ZnAgAu2Sc2Mg2 in P-4m2 | GGA-PBEsol | average DOS within approximately ±0.2 eV of the Fermi level: 0.556 states/eV per atom | G_VRH: 37.81 GPa | Young's modulus (Voigt–Reuss–Hill average): 99.99 GPa | C11: 160.0 GPa | C12: 39.23 GPa | C13: 81.38 GPa
BaSr in Cmmm | HSE | average DOS within approximately ±0.2 eV of the Fermi level: 0.987 states/eV per atom | Fermi-surface average of vF: 3.058 10⁵ m/s
Zr4Ti2B3C in C2, on the lattice of Hf2Zr4B3C | WC | average DOS within approximately ±0.2 eV of the Fermi level: 0.669 states/eV per atom
VRu2Zn in P4/mmm | LDA | average DOS within approximately ±0.2 eV of the Fermi level: 0.699 states/eV per atom | Fermi-surface average of vF: 3.455 10⁵ m/s
Fe3Al in Fm-3m, +1.2% biaxial strain in the (111) plane | HSE | average DOS within approximately ±0.2 eV of the Fermi level: 0.390 states/eV per atom | spin polarisation of the electronic states near the Fermi level: -38.25 % | largest single-site spin moment (m_max): 2.998 Bohr magnetons | E_strained − E_unstrained: -5.600 meV/atom | ⟨σ∥⟩ (tension positive): -0.819 GPa; vs measured: unstrained Fe3Al (Fm-3m): ordered moment = 2.14 μB (for Fe, Fe I site)
Ti5Ga in Cmmm, +2% uniaxial strain along [001] | GGA-PBEsol | average DOS within approximately ±0.2 eV of the Fermi level: 1.276 states/eV per atom | E_strained − E_unstrained: 1.682 meV/atom | σ (uniaxial, tension positive): 1.519 GPa
NiPtSi in P3m1, +3.6% uniaxial strain along [1-100] | r²SCAN+SOC | average DOS within approximately ±0.2 eV of the Fermi level: 0.393 states/eV per atom | E_strained − E_unstrained: 9.656 meV/atom | σ (uniaxial, tension positive): 6.194 GPa
FeTi2 in Cmcm | HSE12s | average DOS within approximately ±0.2 eV of the Fermi level: 0.507 states/eV per atom
Co2TaB2 in I4/mmm, -2.25% biaxial strain in the (110) plane, other dimensions held | HSE03 | average DOS within approximately ±0.2 eV of the Fermi level: 0.341 states/eV per atom | E_strained − E_unstrained: 25.58 meV/atom | ⟨σ∥⟩ (tension positive): -20.49 GPa
Ge4Si3C in Pm, -3.6% biaxial strain in the (100) plane, other dimensions held | SCAN | average DOS within approximately ±0.2 eV of the Fermi level: 0.130 states/eV per atom
Ag4Hg in Immm | LDA | average DOS within approximately ±0.2 eV of the Fermi level: 0.275 states/eV per atom
HfSnS2Te2 in P3m1 | HSE12s | average DOS within approximately ±0.2 eV of the Fermi level: 0.126 states/eV per atom